Simulation summary

r2SCAN+rVV10 gives orthorhombic PbSr₃Te₄ (space group Pmmm) a hole effective mass along b of 0.098 m0, an a-axis hole effective mass of 3.8 m0 and a m_h* along c of 4.3 m0. r²SCAN predicts that triclinic Na₄SnO₄ (sodium orthostannate) (space group P-1) has an effective hole mass 12° away from the [11−1] direction of 13 m0, an effective hole mass 5° away from the [101] direction of 19 m0 and an effective hole mass 28° away from the [1−10] direction of 40 m0. r²SCAN gives litidionite (CuKNaO₁₀Si₄) a hole band mass in a direction inclined at 12° to [100] of 7.0 m0 and an effective mass of holes at 14° to the c-axis of 29 m0. r2SCAN+rVV10 predicts that tetragonal BaNp₂Rb₂S₇ (space group I4/mmm) has a valence-band hole effective mass within the ab plane of 1.0 m0. r2SCAN+rVV10 predicts that Rb2PdICl3 (space group Amm2) has an a-axis hole effective mass of 0.74 m0. r²SCAN gives Ca2AcSbO6 (space group Pc) a hole band mass in a direction inclined at 5° to [100] of 3.7 m0, a hole effective mass along b of 4.6 m0 and a m_h at 5° to the (001) plane normal of 9.4 m0. r2SCAN+rVV10 gives monoclinic Cl₆In₅Li (space group C2/m) a hole effective mass along b of 0.29 m0, an effective hole mass 14° away from the [10−1] direction of 0.56 m0 and a m_h at 22° to the (001) plane normal of 1.1 m0. r2SCAN+U+rVV10 predicts that RbAgFe2Cl8 (space group C2/m) has a hole effective mass along b of 8.5 m0, a m_h* normal to the bc plane of 16 m0 and a m_h* along c of 23 m0. r2SCAN+rVV10 gives trigonal Bi₂Cs₃Rb₃ (space group P3m1) a valence-band hole effective mass within the ab plane of 1.7 m0 and a m_h* along c of 2.6 m0. r²SCAN gives tetragonal F₅HMg₂Rb₂ (space group P4/mmm) a valence-band hole effective mass within the ab plane of 2.0 m0 and a m_h* along c of 4.7 m0. r2SCAN+rVV10 gives C26H32Cl2N4NiO2 (space group P-1) an effective hole mass along a direction 6 degrees from the crystallographic b axis of 0.97 m0 and a hole band mass in a direction inclined at 5° to [100] of 12 m0. r²SCAN gives hexagonal CsLiMoO₄ (lithium cesium molybdate) (space group P6₃) a valence-band hole effective mass within the ab plane of 40 m0 and a m_h* along c of 3.8 m0. r²SCAN gives monoclinic AcBBaS₄ (space group P2₁/m) a hole effective mass along b of 0.34 m0, a m_h at 4° to the (100) plane normal of 4.0 m0 and an effective mass of holes at 4° to the c-axis of 5.5 m0. r2SCAN+rVV10 predicts that orthorhombic C₅H₉NO₂ (space group P2₁2₁2₁) has an a-axis hole effective mass of 2.0 m0 and a hole effective mass along b of 12 m0. r2SCAN+rVV10 gives monoclinic Cl₈KLiY₂ (space group P2/m) a m_h at 13° to the (001) plane normal of 3.5 m0 and a hole mass transverse to that direction of 13 m0. r²SCAN gives orthorhombic S₇Sn₂Sr₃ (space group Pbam) an a-axis hole effective mass of 0.43 m0, a m_h* along c of 6.0 m0 and a hole effective mass along b of 18 m0.